First-principles data

Task: estimate the DFT (PBEsol) result for the (311) surface of VPt3 (Pm-3m) (7.0 Å film).
Answer: work function 5.1 eV

Task: estimate the DFT-LDA result for an ultrathin sheet of monoclinic Ti2ZrMoTe8 (P2/m) (1 layer) (remark: not the ground state; doubtful).
Answer: work function 5.0 eV

Task: estimate the DFT (PBEsol) result for the (11-20) surface of hexagonal elemental iron (P6/mmm) (9.5 Å film) (remark: doubtful).
Answer: work function 4.9 eV
When Fe (α, Im-3m) is measured, the work function is 4.5 eV (thermionic).

Task: estimate the HISS result for the (11-20) surface of trigonal NiAuAgIn2 (P3m1) (4.4 Å film).
Answer: work function 4.4 eV

Q: What does DFT-LDA give for an ultrathin sheet of orthorhombic ordered CoTeCl0.5Br0.5 (Pmm2) (1 layer) (remark: doubtful)?
A: The work function is 6.2 eV.

Q: What does DFT (r2SCAN) give for the (001) surface of monoclinic Nb2V2C3 (C2/m) (5.0 Å film)?
A: The work function is 4.0 eV.

Q: What does DFT (r2SCAN) give for the (11-20) surface of trigonal Ni3AuInBi (P3m1) (8.8 Å film)?
A: The work function is 4.4 eV.

Task: estimate the hybrid DFT (HSE06) result for the (10-10) surface of Nb2Ru (P-3m1) (11.7 Å film).
Answer: work function 3.8 eV

Q: What does HISS give for a (100) film of Ru5Rh (about 12 Å thick ({10-11} on the underlying hexagonal axes), with Ag for the outermost Ru)?
A: The work function is 4.9 eV.

Q: What does hybrid DFT (HSE06) give for the (001) surface of orthorhombic CaGa2Sn (Pnma) (11.3 Å film)?
A: The work function is 4.2 eV.

Task: estimate the DFT-LDA result for the (110) surface of tetragonal Sc5As4Se (I4/m) (12.1 Å film).
Answer: work function 4.0 eV

Task: estimate the BEEF-vdW result for the (101) surface of tetragonal YZr4Ru5 (P4/mmm) (9.6 Å film).
Answer: work function 3.7 eV